At the HSEsol level, MoSTe (R3m) (-1.2% biaxial strain in the (0001) plane) shows a calculated smallest direct gap of 1.702 eV.